Pt<sub>3</sub>S<sub>3</sub>Se<sub>7</sub>Ti<sub>2</sub> (P3m1), shear strain of +3.6% between the [11-20] and [1-100] directions
functional: rev-vdW-DF2
density of states within about 0.4 eV of the Fermi level: 0.322 states/eV per atom
energy relative to the unstrained cell: 4.040 meV/atom
shear stress: 1.744 GPa